Simulation summary

ZB GaN containing 2.08% lithium and 4.17% hafnium (cation basis), cell and ions relaxed to zero stress, single Ga45Hf2LiN48 SQS cell; LDA (remark: not checked against measurements); energy relative to the wurtzite phase 20.9 meV per formula unit
rock salt AlN with Mg on 37.5% of the cation sites and Mo on 12.5% of the cation sites, stress-free, one quasi-random Al24Mg18Mo6N48 cell; r2SCAN (remark: the same calculation in r2SCAN+rVV10 missed its lab check; an electronic state is unsure; a structure has almost no gap, so the k-mesh may be too coarse); energy relative to the wurtzite phase 35.8 meV per formula unit